Mg2Ni12P7 [P-6]; r2SCAN meta-GGA; free-carrier plasma frequency 2.77 eV; root mean square (RMS) electron velocity on the Fermi surface 2.30 ×10⁵ m/s; resistivity–mean free path product (ρλ) 16.2 ×10⁻¹⁶ Ω m²; smallest principal plasma frequency 2.37 eV; Drude plasma energy (maximum over directions) 3.43 eV; resistivity × MFP along the best axis 11.3 ×10⁻¹⁶ Ω m²